First-principles data

Within r²SCAN, an Au atom occupying a W lattice site (Au_W) in tetragonal WSi₂ (tungsten disilicide) (I4/mmm, No. 139) (chemical-potential range limited by precipitation of the pure elements or by vacancies forming spontaneously, without other compounds as competing phases) (remark: not checked against measurements; may not be converged with the cell's size) is found to have a solution energy of Au under W-rich conditions, relative to bulk Au of 4.18 eV and a solution energy of Au under Si-rich conditions, relative to bulk Au of 3.25 eV. Within RPBE on r2SCAN geometries, an Al atom occupying a Ta lattice site (Al_Ta) in trigonal Ta₂N (ditantalum nitride) (P3̄1m, No. 162) (remark: not checked against measurements) is found to have a defect formation energy of dissolved Al, chemical potentials fixed by bulk Al and bulk Ta of 1.28 eV.